Calculated properties

single Hf atom adsorbed on clean MgO(100) / r²SCAN+rVV10 / distance to the nearest O atom (at its lowest site) 1.93 Å / height above the clean surface's outermost atom (at its lowest site) 2.17 Å / Bader charge (at its lowest site) -0.04 e / magnitude of its Hirshfeld spin moment (at its lowest site) 0.00 μB
P (isolated adatom) on HfO2 (monoclinic, bare (-111) face) / r²SCAN+rVV10 / distance to the nearest O atom (at the easiest hop's saddle) 2.22 Å / height above the clean surface's outermost atom (at the easiest hop's saddle) 0.68 Å / Bader charge (at the easiest hop's saddle) -0.04 e / magnitude of its Hirshfeld spin moment (at the easiest hop's saddle) 0.67 μB
Au (isolated adatom) on ZrO2 (monoclinic, bare (-111) face) / r²SCAN+rVV10 / distance to the nearest O atom (at the easiest hop's saddle) 2.46 Å / height above the clean surface's outermost atom (at the easiest hop's saddle) 1.35 Å / Bader charge (at the easiest hop's saddle) -0.06 e / magnitude of its Hirshfeld spin moment (at the easiest hop's saddle) 0.72 μB